Au3In (Fm-3m, No. 225) by LDA -> electronic density of states near the Fermi level (within about 0.2 eV) 0.296 states/eV per atom, average v_F 13.01 10⁵ m/s
1T-hafnium diselenide, +3.6% [11-20]/[0001] shear strain by optB88-vdW (remark: without LO-TO splitting) -> highest Γ-point phonon frequency 212 cm⁻¹